Ba3YAl2O8 (space group P2/c)
functional: HSE06 hybrid DFT
sizes of the largest moments within atomic spheres (O): 0.42 μB